First-principles data

r2SCAN+U gives orthorhombic CrUO4 (space group Pbcn, orthorhombic) a mass density of 8.02 g/cm³ and a formation energy ΔEcp relative to the most competing phases of -31 meV/atom.

DFT-r2SCAN predicts that Fe7Ge4 (space group Cmcm) has a mass density of 7.98 g/cm³, a formation energy ΔEcp relative to the most competing phases of 92 meV/atom, an E_coh of 4.35 eV per atom and a density of states at the Fermi energy of 0.54 per eV per atom.

DFT-r2SCAN predicts that orthorhombic Ag2Se (space group Pnma, orthorhombic) has a mass density of 8.00 g/cm³, a formation energy ΔEcp relative to the most competing phases of 9 meV/atom and an E_coh of 2.88 eV per atom. In experiments on Ag2Se (P212121), the density is 8 g/cm³ and the cohesive energy is 2.91 eV per atom (heats of formation).

DFT-r2SCAN predicts that Y2FeAl3 (space group R-3m) has a mass density of 4.48 g/cm³, a formation energy ΔEcp relative to the most competing phases of 25 meV/atom, an E_coh of 4.37 eV per atom and a density of states at the Fermi energy of 0.77 per eV per atom.

DFT-r2SCAN gives triclinic Ca3Ga3N5 (space group P-1, triclinic) a mass density of 4.37 g/cm³, a formation energy ΔEcp relative to the most competing phases of 37 meV/atom and an E_coh of 4.35 eV per atom.

DFT-r2SCAN predicts that orthorhombic HfIrGe (space group Pnma, orthorhombic) (spin-restricted) has a mass density of 14.94 g/cm³, an E_coh of 6.68 eV per atom and a density of states at the Fermi energy of 0.582 per eV per atom.

DFT-r2SCAN gives Ni (space group Fm-3m) (no spin) a mass density of 9.33 g/cm³ and a density of states at the Fermi energy of 3.423 per eV per atom. Experimentally, Ni (fcc, Fm-3m) has a density of 8.85 g/cm³.

DFT-r2SCAN predicts that cotunnite-type CaH2 (space group Pnma) has a mass density of 1.98 g/cm³, a formation energy ΔEcp relative to the most competing phases of -350 meV/atom and an E_coh of 2.92 eV per atom. Measurements on it find a density of 1.9 g/cm³ (distorted PbCl2 type) and a cohesive energy of 2.75 eV per atom.

DFT-r2SCAN gives rhombohedral Ni2Sb3 (space group R-3c, rhombohedral) a mass density of 8.13 g/cm³, a formation energy ΔEcp relative to the most competing phases of 39 meV/atom, an E_coh of 3.57 eV per atom and a density of states at the Fermi energy of 0.48 per eV per atom.

r2SCAN+rVV10 predicts that monoclinic ZrS2Br2 (space group C2/m, monoclinic) has a mass density of 3.97 g/cm³, a formation energy ΔEcp relative to the most competing phases of -8 meV/atom and an E_coh of 4.39 eV per atom.

rev-vdW-DF2 predicts that rhombohedral Ge3Te4 (space group R-3m, rhombohedral) has a mass density of 6.27 g/cm³, a formation energy ΔEcp relative to the most competing phases of 30 meV/atom and a density of states at the Fermi energy of 0.64 per eV per atom.

DFT-r2SCAN predicts that tetragonal Ca5Ac2 (space group I4/mmm, tetragonal) has a mass density of 3.52 g/cm³, a formation energy ΔEcp relative to the most competing phases of 7 meV/atom, an E_coh of 2.49 eV per atom and a density of states at the Fermi energy of 1.24 per eV per atom.

DFT-r2SCAN predicts that BaSrMgTeO6 (space group F-43m) has a mass density of 6.08 g/cm³, a formation energy ΔEcp relative to the most competing phases of 10 meV/atom and an E_coh of 5.01 eV per atom.

r2SCAN+rVV10 gives monoclinic V2O3(SO4)2 (space group C2/c, monoclinic) a mass density of 3.17 g/cm³, a formation energy ΔEcp relative to the most competing phases of -48 meV/atom and an E_coh of 5.05 eV per atom.

r2SCAN+U gives orthorhombic NdScO3 (space group Pnma, orthorhombic) a mass density of 6.07 g/cm³ and a formation energy ΔEcp relative to the most competing phases of -47 meV/atom. In experiments on it, the density is 6.122 g/cm³ (perovskite, from unit-cell volume).

DFT-r2SCAN predicts that monoclinic MgPd3P2 (space group C2/m, monoclinic) has a mass density of 7.06 g/cm³, a formation energy ΔEcp relative to the most competing phases of 85 meV/atom, an E_coh of 4.01 eV per atom and a density of states at the Fermi energy of 0.42 per eV per atom.